Simulation summary

When the reaction O-H* + MoO2Br2 → O-MoO2Br* + HBr at a full inhibitor layer of bis(dimethylamino)dimethylsilane (bound by SiMe2(NMe2)2 + H* → SiC4H12N* + C2H7N; 2.1 per nm²) on amorphous SiO2 with 4.1 OH per nm² (1.45 nm² cell) is calculated with r2SCAN+rVV10 (remark: an unconfirmed saddle; one patch of a glass that a learned potential made; the slab has a lower form), the H–Br distance of the forming or breaking bond in the activated complex is 1.53 Å, the Mo–O distance of the forming or breaking bond in the activated complex is 2.04 Å, the O–H distance of the forming or breaking bond in the activated complex is 1.42 Å and the Mo–Br distance of the forming or breaking bond in the activated complex is 3.59 Å.

When the reaction O-H* + MoO2Br2 → O-MoO2Br* + HBr at a full inhibitor layer of (dimethylamino)trimethylsilane (bound by SiMe3(NMe2) + H* → SiC3H9* + C2H7N; 2.7 per nm²), less one molecule per cell, on amorphous Al2O3 with 7.2 OH per nm² (1.11 nm² cell) is calculated with r2SCAN+rVV10 (remark: one patch of a glass that a learned potential made; the slab has a lower form), the H–Br distance of the forming or breaking bond in the activated complex is 1.68 Å, the Mo–O distance of the forming or breaking bond in the activated complex is 1.89 Å, the O–H distance of the forming or breaking bond in the activated complex is 1.23 Å and the Mo–Br distance of the forming or breaking bond in the activated complex is 3.50 Å.

When the reaction N-H* + MoO2Br2 → N-MoO2Br* + HBr at a full inhibitor layer of acetic acid (bound by AcOH + NH2* → C2H3O2* + NH3; 4.3 per nm²) on amorphous Si3N4 surface with 4.3 NH2 nm⁻² and 4.3 NH nm⁻² (surface cell area 1.16 nm²) is calculated with r2SCAN+rVV10 (remark: one patch of a glass that a learned potential made; the slab has a lower form), the H–Br distance of the forming or breaking bond in the activated complex is 1.59 Å, the Mo–N distance of the forming or breaking bond in the activated complex is 1.97 Å, the N–H distance of the forming or breaking bond in the activated complex is 1.50 Å and the Mo–Br distance of the forming or breaking bond in the activated complex is 3.01 Å.